Q: What does harmonic transition-state theory on RPBE//rev-vdW-DF2 give for scission of surface-bound CH3NC into surface-bound CH3N and a carbon adatom on Mo(321)?
A: The log10 k_fwd (s⁻¹) at 200 °C is 4.5, the log10 k_fwd (s⁻¹) at 300 °C is 6.0, the log10 k_fwd (s⁻¹) at 400 °C is 7.1 and the lg(k_rev/s⁻¹) at 300 °C, site-normalised, unit coverages is 0.2.

Task: estimate the harmonic transition-state theory on rev-vdW-DF2 result for CH3C(C)C(CH2)CH3* + O* -> CH3C(CH2)C(C)CH2* + OH* on Ru (10-15) (remark: this method missed its lab check on barriers).
Answer: common logarithm of the rate constant of the forward reaction in s⁻¹ per site, at 200 °C and unit coverages -0.5, common logarithm of the rate constant of the forward reaction in s⁻¹ per site, at 300 °C and unit coverages 1.8, common logarithm of the rate constant of the forward reaction in s⁻¹ per site, at 400 °C and unit coverages 3.4 and lg(k_rev/s⁻¹) at 300 °C, site-normalised, unit coverages 1.3

Task: estimate the harmonic transition-state theory on rev-vdW-DF2 result for the reaction RhCl(CO)2* + B* → Rh(CO)2* + BCl* on Rh(211) (remark: this method missed its lab check on barriers; a lower path, on which other bonds change too, may exist; the barrier may be too low, as DFT didn't follow the whole path).
Answer: common logarithm of the rate constant of the forward reaction in s⁻¹ per site, at 200 °C and unit coverages -0.3, common logarithm of the rate constant of the forward reaction in s⁻¹ per site, at 300 °C and unit coverages 2.0, common logarithm of the rate constant of the forward reaction in s⁻¹ per site, at 400 °C and unit coverages 3.6 and lg(k_rev/s⁻¹) at 300 °C, site-normalised, unit coverages 2.5